Calculated properties

SrMgSi in Pnma, (100) facet, film thickness 15.5 Å; DFT (r2SCAN); ⟨d_NN⟩: 2.876 Å; extent of the slab's atomic coordinates along the surface normal: 14.61 Å; minimum nearest-neighbour distance: 2.574 Å
ordered W₀.₅Mo₀.₅S₁.₅Se₀.₅ in Cm, 2D form, 3-layer slab; r2SCAN+D3(BJ); ⟨d_NN⟩: 2.421 Å; distance between the outermost atomic planes: 15.89 Å; mean interlayer spacing ⟨d⟩: 6.309 Å
ZrPtSe₂Te₂ in Cm, 2D form, 1 ML; r2SCAN+D3(BJ); ⟨d_NN⟩: 2.617 Å; distance between the outermost atomic planes: 3.436 Å; cell parameter a: 3.849 Å; unit-cell parameter b: 6.424 Å
Ru₂RhAl₃ in P4/mmm, (110) facet, film thickness 4.2 Å; DFT (r2SCAN); ⟨d_NN⟩: 2.523 Å; extent of the slab's atomic coordinates along the surface normal: 2.102 Å; minimum nearest-neighbour distance: 2.519 Å